Computed values

PBEsol+D3(BJ) predicts that Lu2SeS (P4/mmm) (remark: doubtful: it includes the strain energy of another functional's geometry) has a formation energy referenced to the Fm3̄m phases of LuS and LuSe of 29.59 meV per atom.
PET-OMat-S (machine-learned potential) gives orthorhombic B₄FeTh (Cmmm, #65) a formation energy per atom of -0.53 eV/atom.